DFT results

| compound | symmetry | system | functional | remark | result |
|---|---|---|---|---|---|
| Mg2Cu3Ge | #166 | - | r²SCAN | - | resistivity ρ at 300 K 8 micro-ohm cm |
| NbMoCN | #160 | - | GGA-PBEsol | - | atomic volume 11 Å³/atom |
| Li2TiF6 (lithium hexafluorotitanate) | #162 | strained +3.38% in shear between [0001] and [1-100] | r²SCAN | - | mean nearest-neighbor separation 1.897 angstrom; minimum first-shell distance around Li 1.963 angstrom; d_max from Li to its first coordination shell 2.061 angstrom |
| BaIn4Ge2Si | #123 | - | r²SCAN | - | formation energy per atom -0.1 eV per atom |
| SrAg2Se2 | I4/mmm | - | HSE | - | calculated minimum vertical band gap 1.335 eV |
| β-gallium(II) selenide | - | uniaxial ε_[1-100] = +1.5%, ε_⊥ = 0 | LDA | - | E_strained − E_unstrained 1.422 meV atom⁻¹; σ_uniaxial (tensile > 0) 1.477 GPa |
| HfSn2S4Se2 | #8 | (001) biaxial strain, ε_∥ = +2.4%, ε_⊥ = 0 | rVV10 | without LO-TO splitting | maximum zone-center phonon frequency (no LO-TO splitting) 293 cm⁻¹ |
| Na2Ga2S3Se | #5 | - | r2SCAN+rVV10 | - | effective mass of electrons 0.29 m0 |
| LiBaSb | #129 | - | LDA | doubtful: the gap is so narrow that the bands may be inverted | effective mass of electrons 0.57 m0 |
| Ag2CdSiSSe3 | Cm | +1% biaxial strain in the (001) plane | SevenNet-0 (machine-learned potential) | - | frequency of the lowest Γ-point optical mode (negative values denote imaginary frequencies) 32.87 cm⁻¹ |
| Ba2SrCa | #35 | - | PET-MAD-S 1.6 (machine-learned potential) | - | atomic volume 55 Å³/atom |
| Ca3Ir2Au | #123 | - | GGA-PBEsol | - | formation energy per atom -0.3 eV per atom |